First-principles data

Compound  Space group  Theory  Cell volume per atom [Å3/atom]
WIr4Tl  I4/mmm  r2SCAN  17.5